Calculated properties

orthorhombic VCu2KSe4 in #40
functional: r²SCAN
electron m* (∥ c): 2.2 m₀
electron effective mass along [010]: 5.5 m₀
electron effective mass along a: 9.4 m₀

rhombohedral silver chromium diselenide (AgCrSe2) in #160
functional: r²SCAN
electron eff. mass (ab plane): 0.44 m₀
electron m* (∥ c): 0.86 m₀

rhombohedral CaNbB2O6 in #148
functional: r²SCAN
electron eff. mass (ab plane): 9.1 m₀
electron m* (∥ c): 20 m₀

monoclinic C26H20CoN10S2 in #12
functional: r²SCAN+rVV10
electron effective mass along a: 7.2 m₀